surface reaction MoF4(a) → MoF3(a) + F(a) on the Si termination of hexagonal MoSi2(10-11); harmonic transition-state theory on r²SCAN+rVV10//rev-vdW-DF2 (remark: the same calculation in rev-vdW-DF2 missed its lab check on barriers; the surface itself rearranges); log10 of the forward rate constant in s⁻¹ (200 °C): 9.8; log10 of the forward rate constant in s⁻¹ (300 °C): 10.6; log10 of the forward rate constant in s⁻¹ (400 °C): 11.1
reaction Ti(CH3)CpCl2* → TiCpCl2* + CH3* on Al-terminated γ-TiAl(110); harmonic transition-state theory on RPBE//rev-vdW-DF2 (remark: the barrier may be far too high, as the path may not begin at the reactant's lowest pose; DFT didn't follow the whole path); log10 of the forward rate constant in s⁻¹ (200 °C): 8.1; log10 of the forward rate constant in s⁻¹ (300 °C): 8.9; log10 of the forward rate constant in s⁻¹ (400 °C): 9.5
the reaction Ru(CH3)(CO)2* → Ru(CH3)(CO)* + CO* on Ru(0001); harmonic transition-state theory on optB88-vdW//rev-vdW-DF2 (remark: the same calculation in rev-vdW-DF2 missed its lab check on barriers); log10 of the forward rate constant in s⁻¹ (200 °C): 10.6; log10 of the forward rate constant in s⁻¹ (300 °C): 11.0; log10 of the forward rate constant in s⁻¹ (400 °C): 11.4; log10 of the backward rate constant in s⁻¹ (300 °C, per site at unit coverages): 6.8
decomposition of adsorbed CCHCHCCO to adsorbed CCHCHC and adsorbed CO on the Rh(211) surface; harmonic transition-state theory on optB88-vdW//rev-vdW-DF2 (remark: the same calculation in rev-vdW-DF2 missed its lab check on barriers); log10 of the forward rate constant in s⁻¹ (200 °C): 6.9; log10 of the forward rate constant in s⁻¹ (300 °C): 8.0; log10 of the forward rate constant in s⁻¹ (400 °C): 8.8; log10 of the backward rate constant in s⁻¹ (300 °C, per site at unit coverages): -0.9
decomposition of adsorbed Mo(CO)6 to adsorbed Mo(CO)5 and adsorbed CO on the Mo(110) surface; harmonic transition-state theory on rev-vdW-DF2 (remark: this method missed its lab check on barriers); log10 of the forward rate constant in s⁻¹ (200 °C): 11.8; log10 of the forward rate constant in s⁻¹ (300 °C): 12.0; log10 of the forward rate constant in s⁻¹ (400 °C): 12.1; log10 of the backward rate constant in s⁻¹ (300 °C, per site at unit coverages): 0.9; log10 of the reaction probability per collision from the gas (300 °C): 0.0
reaction iPr-dad* → CH3CH(CH3)NCHCNCH(CH3)CH3* + H* on Co/Si-terminated CoSi(100), iPr-dad: 1,4-diisopropyl-1,4-diazabutadiene; harmonic transition-state theory on RPBE//rev-vdW-DF2; log10 of the forward rate constant in s⁻¹ (200 °C): 8.7; log10 of the forward rate constant in s⁻¹ (300 °C): 9.6; log10 of the forward rate constant in s⁻¹ (400 °C): 10.2; log10 of the backward rate constant in s⁻¹ (300 °C, per site at unit coverages): 7.4; log10 of the reaction probability per collision from the gas (300 °C): -6.2
the reaction C2H6* → C2H5* + H* on Ni(111); harmonic transition-state theory on RPBE//rev-vdW-DF2 (remark: the reactant is unbound in this method, so this means little); log10 of the forward rate constant in s⁻¹ (200 °C): 1.5; log10 of the forward rate constant in s⁻¹ (300 °C): 3.2; log10 of the forward rate constant in s⁻¹ (400 °C): 4.4
reaction RuCp2* + H* → Ru(Cp)* + CpH* on Ru/Si-terminated CsCl-type RuSi(110); harmonic transition-state theory on r²SCAN+rVV10//rev-vdW-DF2 (remark: the same calculation in rev-vdW-DF2 missed its lab check on barriers; the path may rise further; only an estimate, as no saddle converged); log10 of the forward rate constant in s⁻¹ (200 °C, per site at unit coverages): 10.1; log10 of the forward rate constant in s⁻¹ (300 °C, per site at unit coverages): 10.4; log10 of the forward rate constant in s⁻¹ (400 °C, per site at unit coverages): 10.7; log10 of the backward rate constant in s⁻¹ (300 °C, per site at unit coverages): 1.7
elementary step AlH(CH3)2* → Al(CH3)2* + H* on NiAl(110) (Al/Ni termination, CO precoverage 8.5 nm⁻²), 0.94 nm² surface supercell; harmonic transition-state theory on r²SCAN+rVV10//rev-vdW-DF2 (remark: the same calculation in rev-vdW-DF2 missed its lab check on clean surfaces' barriers); log10 of the forward rate constant in s⁻¹ (200 °C): 10.2; log10 of the forward rate constant in s⁻¹ (300 °C): 10.6; log10 of the forward rate constant in s⁻¹ (400 °C): 10.9
elementary step MoBr4* + SiI3* → MoBr3* + SiBrI3* on Si-terminated Mo3Si(110); harmonic transition-state theory on r²SCAN+rVV10//rev-vdW-DF2 (remark: the same calculation in rev-vdW-DF2 missed its lab check on barriers); log10 of the forward rate constant in s⁻¹ (200 °C, per site at unit coverages): 1.9; log10 of the forward rate constant in s⁻¹ (300 °C, per site at unit coverages): 3.8; log10 of the forward rate constant in s⁻¹ (400 °C, per site at unit coverages): 5.1; log10 of the backward rate constant in s⁻¹ (300 °C, per site at unit coverages): 1.6
CH2C(a) → CHC(a) + H(a) on CoSi2(110)-Co/Si; harmonic transition-state theory on RPBE//rev-vdW-DF2; log10 of the forward rate constant in s⁻¹ (200 °C): 1.6; log10 of the forward rate constant in s⁻¹ (300 °C): 3.6; log10 of the forward rate constant in s⁻¹ (400 °C): 5.1; log10 of the backward rate constant in s⁻¹ (300 °C, per site at unit coverages): 7.1
CH3CCH3(a) → CH3CCH2(a) + H(a) on TiN(100)-N/Ti; harmonic transition-state theory on RPBE//rev-vdW-DF2; log10 of the forward rate constant in s⁻¹ (200 °C): 6.1; log10 of the forward rate constant in s⁻¹ (300 °C): 7.5; log10 of the forward rate constant in s⁻¹ (400 °C): 8.5; log10 of the backward rate constant in s⁻¹ (300 °C, per site at unit coverages): 4.2
Mo(NH)Br(ad) → Mo(HBr)N(ad) step on the Mo/N termination of β-Mo2N(001); harmonic transition-state theory on r²SCAN+rVV10//rev-vdW-DF2 (remark: the same calculation in rev-vdW-DF2 missed its lab check on barriers; a lower path, on which other bonds change too, may exist; only an estimate, as no saddle converged); log10 of the forward rate constant in s⁻¹ (200 °C): -16.4; log10 of the forward rate constant in s⁻¹ (300 °C): -11.1; log10 of the forward rate constant in s⁻¹ (400 °C): -7.4; log10 of the backward rate constant in s⁻¹ (300 °C): 10.1
decomposition of adsorbed CHCO to adsorbed CH and adsorbed CO on the Ir(211) surface; harmonic transition-state theory on r²SCAN+rVV10//rev-vdW-DF2 (remark: the same calculation in rev-vdW-DF2 missed its lab check on barriers); log10 of the forward rate constant in s⁻¹ (200 °C): 7.9; log10 of the forward rate constant in s⁻¹ (300 °C): 9.0; log10 of the forward rate constant in s⁻¹ (400 °C): 9.8; log10 of the backward rate constant in s⁻¹ (300 °C, per site at unit coverages): -2.5
bond scission of adsorbed Al(CH3)I that gives AlI* and CH3* on the Al-terminated (110) surface of Al3Ta; harmonic transition-state theory on r²SCAN+rVV10//rev-vdW-DF2 (remark: the same calculation in rev-vdW-DF2 missed its lab check on barriers; the saddle has no imaginary mode on a rigid slab; the surface itself rearranges); log10 of the forward rate constant in s⁻¹ (200 °C): 2.6; log10 of the forward rate constant in s⁻¹ (300 °C): 4.2; log10 of the forward rate constant in s⁻¹ (400 °C): 5.4
EtCp* + O* → cyclo[C(CHCH3)CHCHCHCH]* + OH* on Co(0001); harmonic transition-state theory on optB88-vdW//rev-vdW-DF2 (remark: the same calculation in rev-vdW-DF2 missed its lab check on barriers); log10 of the forward rate constant in s⁻¹ (200 °C, per site at unit coverages): 1.5; log10 of the forward rate constant in s⁻¹ (300 °C, per site at unit coverages): 3.4; log10 of the forward rate constant in s⁻¹ (400 °C, per site at unit coverages): 4.9; log10 of the backward rate constant in s⁻¹ (300 °C, per site at unit coverages): 4.5
AlH(CH3)2Cl(a) → AlH(CH3)2(a) + Cl(a) on Al3Sc(111)-Al/Sc; harmonic transition-state theory on RPBE//rev-vdW-DF2 (remark: no saddle, as the path falls straight to the products); log10 of the forward rate constant in s⁻¹ (200 °C): 8.9; log10 of the forward rate constant in s⁻¹ (300 °C): 9.4; log10 of the forward rate constant in s⁻¹ (400 °C): 9.8; log10 of the backward rate constant in s⁻¹ (300 °C, per site at unit coverages): 9.2
TaN(10-11) surface reaction TaCl4* → TaCl3* + Cl* (ε phase, N-terminated slab); harmonic transition-state theory on optB88-vdW//rev-vdW-DF2 (remark: the same calculation in rev-vdW-DF2 missed its lab check on barriers); log10 of the forward rate constant in s⁻¹ (200 °C): 10.7; log10 of the forward rate constant in s⁻¹ (300 °C): 11.1; log10 of the forward rate constant in s⁻¹ (400 °C): 11.3; log10 of the backward rate constant in s⁻¹ (300 °C, per site at unit coverages): 4.2
step in which adsorbed AlH(CH3)2Cl and adsorbed Rh(CO)2 react to give adsorbed Al(CH3)2Cl and adsorbed RhH(CO)2 on Al/Rh-terminated RhAl(110); harmonic transition-state theory on RPBE//rev-vdW-DF2 (remark: a bond is so stretched that an adsorbate may be little more than its pieces; the saddle has no imaginary mode on a rigid slab; the barrier may be far too high, as the path may not begin at the reactant's lowest pose); log10 of the forward rate constant in s⁻¹ (200 °C, per site at unit coverages): 3.1; log10 of the forward rate constant in s⁻¹ (300 °C, per site at unit coverages): 4.8; log10 of the forward rate constant in s⁻¹ (400 °C, per site at unit coverages): 5.9
step Al(CH3)2ClI* + Cu* → Al(CH3)ClI* + Cu(CH3)* on the Al-terminated (001) facet of the θ phase of CuAl2; harmonic transition-state theory on rev-vdW-DF2 (remark: this method missed its lab check on barriers; the surface itself rearranges; the path may rise further; only an estimate, as no saddle converged); log10 of the forward rate constant in s⁻¹ (200 °C, per site at unit coverages): 7.5; log10 of the forward rate constant in s⁻¹ (300 °C, per site at unit coverages): 8.3; log10 of the forward rate constant in s⁻¹ (400 °C, per site at unit coverages): 8.9
reaction SiH2Cl2* → SiH2Cl* + Cl* on Ni/Si-terminated NiSi(111) precovered with 1.9 acac per nm², 1.54 nm² cell, acac: acetylacetonate; harmonic transition-state theory on optB88-vdW//rev-vdW-DF2 (remark: the same calculation in rev-vdW-DF2 missed its lab check on clean surfaces' barriers); log10 of the forward rate constant in s⁻¹ (200 °C): 10.8; log10 of the forward rate constant in s⁻¹ (300 °C): 11.0; log10 of the forward rate constant in s⁻¹ (400 °C): 11.2; log10 of the backward rate constant in s⁻¹ (300 °C, per site at unit coverages): 1.9; log10 of the reaction probability per collision from the gas (300 °C, if the layer doesn't block it): -1.5
CH3CH_ads → CH3C_ads + H_ads on silicon-terminated TiSi2(111) with the C54 structure; harmonic transition-state theory on RPBE//rev-vdW-DF2; log10 of the forward rate constant in s⁻¹ (200 °C): 7.7; log10 of the forward rate constant in s⁻¹ (300 °C): 8.7; log10 of the forward rate constant in s⁻¹ (400 °C): 9.4; log10 of the backward rate constant in s⁻¹ (300 °C, per site at unit coverages): 9.7
*CCHCHCHCC → *CHCHCHC + *C2 on the Si-terminated (112) facet of tetragonal-phase WSi2; harmonic transition-state theory on r²SCAN+rVV10//rev-vdW-DF2 (remark: the same calculation in rev-vdW-DF2 missed its lab check on barriers); log10 of the forward rate constant in s⁻¹ (200 °C): -6.4; log10 of the forward rate constant in s⁻¹ (300 °C): -2.9; log10 of the forward rate constant in s⁻¹ (400 °C): -0.5; log10 of the backward rate constant in s⁻¹ (300 °C, per site at unit coverages): 3.3
surface reaction Pt(CH3)_ad → Pt_ad + CH3_ad on PtSi(011) (Si-terminated, b < a < c axis convention); harmonic transition-state theory on rev-vdW-DF2 (remark: this method missed its lab check on barriers; the barrier may be too low, as DFT didn't follow the whole path; an earlier saddle may be higher); log10 of the forward rate constant in s⁻¹ (200 °C): 8.0; log10 of the forward rate constant in s⁻¹ (300 °C): 8.7; log10 of the forward rate constant in s⁻¹ (400 °C): 9.1; log10 of the backward rate constant in s⁻¹ (300 °C, per site at unit coverages): 4.8
Ni(CH3N(CH3)CH2CHN(CH3)CH3)* → Ni* + CH3N(CH3)CH2CHN(CH3)CH3* on the Si-terminated NiSi2(111) surface; harmonic transition-state theory on optB88-vdW//rev-vdW-DF2 (remark: the same calculation in rev-vdW-DF2 missed its lab check on barriers; an earlier saddle may be higher); log10 of the forward rate constant in s⁻¹ (200 °C): 4.6; log10 of the forward rate constant in s⁻¹ (300 °C): 6.2; log10 of the forward rate constant in s⁻¹ (400 °C): 7.3; log10 of the backward rate constant in s⁻¹ (300 °C, per site at unit coverages): 7.3
the reaction H2* + I* → HI* + H* on Al-terminated Al3Ti(110); harmonic transition-state theory on r²SCAN+rVV10//rev-vdW-DF2 (remark: the same calculation in rev-vdW-DF2 missed its lab check on barriers); log10 of the forward rate constant in s⁻¹ (200 °C, per site at unit coverages): -5.3; log10 of the forward rate constant in s⁻¹ (300 °C, per site at unit coverages): -2.7; log10 of the forward rate constant in s⁻¹ (400 °C, per site at unit coverages): -0.8; log10 of the backward rate constant in s⁻¹ (300 °C, per site at unit coverages): 10.7
the reaction cyclo[C(CH2CH3)(SiI)CHCHCHCH]* → (EtCp)* + SiI* on Ni-terminated δ-Ni2Si(100) (axes b < a < c); harmonic transition-state theory on RPBE//rev-vdW-DF2 (remark: only an estimate, as no saddle converged); log10 of the forward rate constant in s⁻¹ (200 °C): 7.3; log10 of the forward rate constant in s⁻¹ (300 °C): 8.3; log10 of the forward rate constant in s⁻¹ (400 °C): 9.1
bond scission of adsorbed CH3NCH that gives CH3N* and CH* on the Si-terminated (10-12) surface of NbSi2; harmonic transition-state theory on RPBE//rev-vdW-DF2; log10 of the forward rate constant in s⁻¹ (200 °C): 6.2; log10 of the forward rate constant in s⁻¹ (300 °C): 7.5; log10 of the forward rate constant in s⁻¹ (400 °C): 8.4; log10 of the backward rate constant in s⁻¹ (300 °C, per site at unit coverages): -1.3